First-principles data

Calculations on B4-type AlN with 16.7% of its cation sites occupied by Y, columnar dopant ordering along the c axis (stress-free, Al40Y8N48 cell, lowest unconstrained path found for polarization reversal in 48 formula units) with r2SCAN+rVV10 (remark: not checked against measurements) yield a switching barrier of 76.5 meV per formula unit.
Calculations on the reaction O-AlMeCl* + NH2 → O-AlCl(CH2)* + NH3 (hydrogen abstraction by a radical; following O-H* + AlMe2Cl → O-AlMeCl* + CH4; the grafted Al is bonded to one O and one OH of the surface) on low-cristobalite SiO2(101) carrying 4.9 single (Q³) SiOH groups per 100 Å² (1.63 nm² cell) with RPBE//r2SCAN+rVV10 (remark: not checked against measurements; no other adsorption site was searched) yield an adsorption energy before reaction (negative if bound) of 0.00 eV.
Calculations on the gas-phase dissociative ionization e⁻ + GaCl2(NEtMe) → GaCl2⁺ + NEtMe + 2 e⁻ with CCSD(T)//ωB97X-D3(BJ) (remark: not checked against measurements) yield a thermochemical threshold energy at 0 K of 11.44 eV.
Calculations on a single Nb adatom on clean ZrN(100) with r2SCAN+rVV10 (remark: this method missed its lab check on metal adatoms; the program warned about an electronic state) yield an adsorption energy from the free atom (negative if bound) of -3.775 eV.
Calculations on a N self-interstitial (N_{i}) in w-AlN (charge -1, Cs symmetry) with HSE06 at r2SCAN's lattice yield a bond length N-N (at the defect) of 1.486 Å.
Calculations on an Ir dopant on a Zr site (IrZr) in monoclinic O2Zr (charge +1, spin 1, about C1 symmetry, nucleus: Ir with 6 O at 1.85 to 2.05 Å, part of the defect and with the most spin) with PBEsol on HSE06 geometries (remark: transition-metal guests' couplings missed their lab check; the ground state is unsure; much of the isotropic part may be the PAW potential's error; the PAW potential made test molecules' isotropic parts too large; the orbital term is left out, and may be large; the isotropic part lacks core polarization) yield an isotropic ¹⁹³Ir hyperfine coupling a of -46.1 MHz.
With optB88-vdW on rev-vdW-DF2 geometries, we obtain for an ordered monolayer of the carboxylic acid C12H24O3 (R-COOH → RCOO* + H*, R = 11-hydroxyundecyl, H* on a surface anion) on uncoated rutile-phase TiO2(110) (3.49 molecules per nm², 2 per cell) (remark: not checked against measurements; sensitive to the slab's thickness) a reaction energy per molecule (from the uncoated surface and the gas, negative if favourable) of -3.05 eV.
With r2SCAN, we obtain for an O atom (bonded to 4 In; to 3 In without the defect; 3.73 Å from the defect) at two interstitial H from a split H2 (charge 0; as one H on metal and a hydroxyl; the metals nearest to either H are In at 1.9 Å, In at 2.0 Å, In at 2.5 Å, In at 2.6 Å and In at 2.7 Å) in a-InGaZnO (In:Ga:Zn = 10:1:1) (remark: not checked against measurements; a learned potential made the glass; with the core hole its sign may differ) an initial-state O 1s binding-energy shift (relative to its element's mean in the defect-free film) of -0.10 eV and an initial-state O 1s binding-energy shift (relative to the same atom without the defect) of 0.13 eV.
Calculations on Zr migration by the vacancy mechanism in Ni2Al3 in P-3m1 (on Al's site, paired with a vacancy of Al) with PBEsol on r2SCAN geometries (remark: the same calculation in r2SCAN missed its lab check; an upper bound) yield an activation energy of diffusion at a fixed vacancy concentration of 0.41 eV.
With PBEsol on r2SCAN geometries, we obtain for K_Cu in a-Cu50Zr50 (mean over sites) (remark: not checked against measurements; a learned potential made the glass; some hops differ from the host atom's; only 1 site gave a value; sites were chosen for an easy hop of the host's atom) a binding energy to a neighbouring Cu vacancy (positive if they attract) of 0.18 eV.
With r2SCAN with HSE06 band edges, we obtain for a Pd dopant on a B site (PdB) in Al7BN8 in Cm, No. 8 (an ordered alloy) (remark: less sure for a partly filled d or f shell; the host's gap may be too narrow) a transition level above valence band (-2/-3) of 4.06 eV and a transition level below conduction band (-2/-3) of 1.03 eV.
Calculations on the band of the Hf-Cl stretch of Cl bonded to Hf (mixed with the antisymmetric Hf-O stretch of OH bonded to two Hf; 2 modes per cell) at the reacting site before the step O-HfCl3* + H2O → O-HfCl2(OH)* + HCl (earlier: HfCl4 binds at O-H and loses Cl as HCl) on OH-terminated amorphous HfO2 (6.7 OH nm⁻²) (1.2 nm² cell) with PBEsol (remark: not checked against measurements; one small patch, and a learned potential made the glass; less sure, as it couples to atoms that were held; rough, from few k-points) yield an infrared intensity (per cell, summed over both in-plane directions) of 180 km/mol.